Computed values

| compound | space group | method | depth of the in-gap state of the self-trapped hole [eV] | self-trapping energy for holes [eV] |
|---|---|---|---|---|
| orthorhombic V2Te2O9 | Fdd2, orthorhombic | r2SCAN+rVV10 | 0.97 | 0.26 |